Compound, Space group, System, Theory, Largest paramagnetic-state d-shell local moment at long times [μ_B], Instantaneous d-shell moment (maximum over sites) [μ_B]
Mn3Sn, P63/mmc, "(10-10) surface, 13.9 Å film", PBEsol+DMFT, 2.692, 3.106